Simulation summary

With PBEsol (partly with r2SCAN force constants) + T-matrix and Boltzmann transport, we obtain for a Rh dopant on a Si site (RhSi) in beta-Si3N4 (+1 charge state, excluding phonon scattering by free carriers, isotropic average) (remark: the same calculation in r2SCAN missed its lab check on dopants that give free carriers; the defect's scattering is probably a little low; may not be converged in the phonon mesh; this method makes the pure crystal's conductivity far too high; a defect's relative effect may be much too large) a threshold defect concentration (lowering the lattice thermal conductivity at 300 K by 10%) of 2.1e+18 cm⁻³ and a threshold defect concentration (lowering the lattice thermal conductivity at 300 K by 50%) of 3.4e+19 cm⁻³.
With r2SCAN + T-matrix and Boltzmann transport, we obtain for an interstitial Mg atom (Mg_i) in alpha-Ga2O3 (space group R-3c, rhombohedral) (+2 charge state, excluding phonon scattering by free carriers, isotropic average) (remark: this method missed its lab check on dopants that give free carriers; the defect's scattering is probably a little low) a threshold defect concentration (lowering the lattice thermal conductivity at 300 K by 10%) of 4.7e+19 cm⁻³ and a threshold defect concentration (lowering the lattice thermal conductivity at 300 K by 50%) of 8.4e+20 cm⁻³.
Calculations on interstitial H in ZnTe (space group F-43m) (charge -1, no free-carrier scattering) with r2SCAN + T-matrix and Boltzmann transport (remark: this method missed its lab check on dopants that give free carriers; the defect's scattering is probably a little low; rough, as an atom is too loosely held to be harmonic) yield a threshold defect concentration (lowering the lattice thermal conductivity at 300 K by 10%) of 1.7e+18 cm⁻³ and a threshold defect concentration (lowering the lattice thermal conductivity at 300 K by 50%) of 5.2e+19 cm⁻³.
With r2SCAN + T-matrix and Boltzmann transport, we obtain for Fe on In's site in bixbyite In2O3 (space group Ia-3) (S6-symmetric In site, charge +1, 4 unpaired electrons, no free-carrier scattering) (remark: this method missed its lab check on dopants that give free carriers; the defect's scattering is probably a little low; leaves out scattering by the defect's spin or reorientation; the change in the bonds probably reaches beyond the atoms calculated) a threshold defect concentration (lowering the lattice thermal conductivity at 300 K by 10%) of 9.7e+19 cm⁻³.